{"compound": "Y3C2", "space_group": "R-3c, #167", "method": "DFT-r2SCAN", "Vzz(Y) [×10²¹ V/m²]": 14.6, "(Vxx − Vyy)/Vzz at the Y site": 0.59, "Vzz(C) [×10²¹ V/m²]": 0.16, "(Vxx − Vyy)/Vzz at the C site": 0.00}
{"compound": "LaFeCoP2", "space_group": "I-4m2, #119", "method": "DFT-r2SCAN", "Vzz(Co) [×10²¹ V/m²]": -1.22, "(Vxx − Vyy)/Vzz at the Co site": 0.00, "abs(CQ) for Co [MHz]": 12.4, "highest pure quadrupole resonance frequency of cobalt [MHz]": 2.66, "Vzz(P) [×10²¹ V/m²]": -0.86, "(Vxx − Vyy)/Vzz at the P site": 0.12}
{"compound": "Cs2Li2GeO4", "space_group": "P-1, #2", "method": "DFT-r2SCAN", "Vzz(Ge) [×10²¹ V/m²]": 4.97, "(Vxx − Vyy)/Vzz at the Ge site": 0.98, "abs(CQ) for Ge [MHz]": 23.5, "highest pure quadrupole resonance frequency of germanium [MHz]": 3.60}
{"compound": "CeYS2F2", "space_group": "P4mm, #99", "method": "DFT-r2SCAN", "Vzz(Y) [×10²¹ V/m²]": 2.20, "(Vxx − Vyy)/Vzz at the Y site": 0.16, "Vzz(F) [×10²¹ V/m²]": -2.12, "(Vxx − Vyy)/Vzz at the F site": 0.22}
{"compound": "BiSn4Se5", "space_group": "I4", "method": "r2SCAN+rVV10", "Vzz(Bi) [×10²¹ V/m²]": -57.5, "(Vxx − Vyy)/Vzz at the Bi site": 0.00, "abs(CQ) for Bi [MHz]": 587, "highest pure quadrupole resonance frequency of bismuth [MHz]": 97.8, "Vzz(Sn) [×10²¹ V/m²]": -3.57, "(Vxx − Vyy)/Vzz at the Sn site": 0.18}
{"compound": "CoNi5Ga6", "space_group": "Immm, #71", "method": "DFT-r2SCAN", "Vzz(Co) [×10²¹ V/m²]": 0.50, "(Vxx − Vyy)/Vzz at the Co site": 0.37, "abs(CQ) for Co [MHz]": 5.08, "highest pure quadrupole resonance frequency of cobalt [MHz]": 1.07}
{"compound": "SrVO3", "space_group": "Cmcm, #63", "method": "r2SCAN+U", "Vzz(Sr) [×10²¹ V/m²]": -7.54, "(Vxx − Vyy)/Vzz at the Sr site": 0.59, "abs(CQ) for Sr [MHz]": 55.6, "highest pure quadrupole resonance frequency of strontium [MHz]": 9.00, "Vzz(V) [×10²¹ V/m²]": 8.80, "(Vxx − Vyy)/Vzz at the V site": 0.11}
{"compound": "Sr2ZrIr4Ge3", "space_group": "P-4m2, #115", "method": "DFT-r2SCAN", "Vzz(Sr) [×10²¹ V/m²]": 1.78, "(Vxx − Vyy)/Vzz at the Sr site": 0.26, "abs(CQ) for Sr [MHz]": 13.1, "highest pure quadrupole resonance frequency of strontium [MHz]": 2.17, "Vzz(Zr) [×10²¹ V/m²]": 3.02, "(Vxx − Vyy)/Vzz at the Zr site": 0.00}
{"compound": "CrFe3Pt12", "space_group": "P4/mmm", "method": "DFT-r2SCAN", "Vzz(Cr) [×10²¹ V/m²]": -1.28, "(Vxx − Vyy)/Vzz at the Cr site": 0.00, "abs(CQ) for Cr [MHz]": 4.63, "highest pure quadrupole resonance frequency of chromium [MHz]": 2.32}
{"compound": "FrTl2In", "space_group": "P21/m, #11", "method": "DFT-r2SCAN", "Vzz(Fr) [×10²¹ V/m²]": -15.5, "(Vxx − Vyy)/Vzz at the Fr site": 0.30, "Vzz(In) [×10²¹ V/m²]": 6.97, "(Vxx − Vyy)/Vzz at the In site": 0.80, "abs(CQ) for In [MHz]": 130, "highest pure quadrupole resonance frequency of indium [MHz]": 20.5}
{"compound": "HfNb2Mo", "space_group": "Immm, #71", "method": "DFT-r2SCAN", "Vzz(Hf) [×10²¹ V/m²]": -9.49, "(Vxx − Vyy)/Vzz at the Hf site": 0.12, "abs(CQ) for Hf [MHz]": 774, "highest pure quadrupole resonance frequency of hafnium [MHz]": 166, "Vzz(Nb) [×10²¹ V/m²]": -1.17, "(Vxx − Vyy)/Vzz at the Nb site": 0.23}
{"compound": "C8H6O4S2W", "space_group": "P-1, #2", "method": "r2SCAN+rVV10", "Vzz(W) [×10²¹ V/m²]": 25.3, "(Vxx − Vyy)/Vzz at the W site": 0.54}
{"compound": "Hf3TaAl2C2", "space_group": "P3m1", "method": "DFT-r2SCAN", "Vzz(Ta) [×10²¹ V/m²]": 0.57, "(Vxx − Vyy)/Vzz at the Ta site": 0.00, "abs(CQ) for Ta [MHz]": 43.7, "highest pure quadrupole resonance frequency of tantalum [MHz]": 9.37}
{"compound": "HfTi5", "space_group": "P-62m, #189", "method": "DFT-r2SCAN", "Vzz(Hf) [×10²¹ V/m²]": 12.4, "(Vxx − Vyy)/Vzz at the Hf site": 0.00, "abs(CQ) for Hf [MHz]": 1007, "highest pure quadrupole resonance frequency of hafnium [MHz]": 216}
{"compound": "FeMoSbO6", "space_group": "P42nm, #102", "method": "r2SCAN+U", "Vzz(Sb) [×10²¹ V/m²]": -9.87, "(Vxx − Vyy)/Vzz at the Sb site": 0.72, "abs(CQ) for Sb [MHz]": 130, "highest pure quadrupole resonance frequency of antimony [MHz]": 35.9}
{"compound": "Rb2PuO4", "space_group": "I4/mmm, #139", "method": "r2SCAN+U", "Vzz(Rb) [×10²¹ V/m²]": -1.34, "(Vxx − Vyy)/Vzz at the Rb site": 0.03, "abs(CQ) for Rb [MHz]": 4.32, "highest pure quadrupole resonance frequency of rubidium [MHz]": 2.16}